DFT results

DFT-r2SCAN gives the bound He–vacancy pair, with the vacancy on the Si site, in vanadium disilicide (P6222) (He coordinated by 7 Si and 5 V) a shortest He-Si distance of 2.41 Å, a shortest He-V distance of 2.56 Å and a distance of He from the nearest ideal Si site (a vacated one) of 0.26 Å.